Within GGA-PBEsol, Ga4Al2As3Bi3 [P3m1] is found to have an E_form of -0.07 eV atom⁻¹.
NbTiCo10 [P312] (at 1.5 gigapascals) was studied in GGA-PBEsol, where its average volume per atom equals 11.0 Å3/atom.
Ba2GaNbO6 [Fm-3m] was studied in WC (remark: doubtful), where its conduction-band effective mass equals 1.57 m_e.
ordered CdSe0.8Te0.2 [Immm] was studied in GGA-PBEsol, where its average volume per atom equals 23.4 Å3/atom.